Calculated properties

Task: estimate the HSE result for Al2MgCa2Se6 (P1, no. 1) (remark: doubtful: the cell and its end members may not have kept one structure).
Answer: E_mix (ref. Mg3Al2Se6 and Ca3Al2Se6, both R3) 19.66 meV atom⁻¹